DFT results

quartz-type germanium dioxide, nearest-neighbor Si_Ge–Al_Ge pair, charge 0, spin 1/2, about C1 symmetry, nucleus: Ge with 4 O at 1.72 to 1.82 Å, 1.82 Å from the atom with the most spin; DFT-HSE06 (remark: HSE06, which gave the structure, may spread the hole too far); e²qQ/h of ⁷³Ge: -37.7 MHz; η: 0.35; spin-up minus spin-down electron count in the atom's Voronoi cell: -0.008 electrons; spin-up minus spin-down s occupation in the atom's PAW sphere: -0.005 electrons; net p-electron spin within the atom's projector augmented-wave sphere: -0.013 electrons; d-projected spin magnetization within the atom's PAW sphere: 0.003 electrons